Simulation summary

According to r2SCAN+SOC, AlIrCoNb (space group F-43m, no. 216) has a spin-only magnetisation of 0.40 T.
At the r2SCAN level, Y<sub>2</sub>CaO<sub>4</sub> (space group Pnma, no. 62) shows a formation energy per atom of -3.62 eV/atom.
At the r2SCAN level, Ag<sub>6</sub>Ba<sub>4</sub>F<sub>19</sub> (space group I23, no. 197) shows a J<sub>s</sub> of 0.13 T and a spin polarisation at the Fermi level of -100 %.
According to r2SCAN+U shifted to the HSE06 gap, Mn<sub>3</sub>SnP<sub>6</sub>O<sub>24</sub> (space group P1, no. 1) has a n(589 nm) at 56° from the b axis of 1.47, a 589 nm refractive index for polarization 25° off the c-axis of 2.27 and a n(589 nm) at 17° from the a axis of 2.51.
At the r2SCAN+rVV10 level, ZrHI<sub>3</sub> (space group Ima2, no. 46) shows an energy spacing of the two uppermost valence bands of 0.25 eV.
According to r2SCAN, AuMgBa<sub>2</sub> (space group Amm2, no. 38) has a lightness (L*) of 80, an a* of 6, a color parameter b* of 11 and a C* value in CIELAB color space of 13.
At the r2SCAN+rVV10 level, PuFr<sub>2</sub>Br<sub>6</sub> (space group Fm-3m, no. 225) shows a mean atomic volume of 37.4 A^3/atom.
According to r2SCAN+SOC, C<sub>14</sub>H<sub>14</sub>N<sub>2</sub>Na<sub>2</sub>O<sub>5</sub> (space group Pc, no. 7) has a spin-orbit-induced spin splitting in the valence band of 0.00 meV and a spin-orbit-induced spin splitting in the conduction band of 0.00 meV.